2H-WSe2 (P63/mmc), Cl on Se's site next to Ta on W's site, 2H polytype, at the measured lattice, charge 0, Cs symmetry
functional: PBEsol
mean distance from Cl to 2 W neighbours (for the defect's Cl): 2.448 Å